Simulation summary

1. amorphous WO<sub>3</sub> network, reaction W-O + HCl → W-Cl + H-O of one molecule with one W-O bond, in the product state after cleavage of one typical W–O bond (length 1.81 Å, W–O–W angle 124°, W center bound to 4 O, departing O to 2 W): r2SCAN+rVV10 (remark: a learned potential made the glass; its cells are open ones, with large voids; the attacked bond doesn't fully break) distance from the attacked W to the leaving O 2.06 Å, distance from the attacked W to the molecule's Cl 2.32 Å, distance from the molecule's Cl to the transferred H 3.59 Å, distance from the leaving O to the transferred H 0.98 Å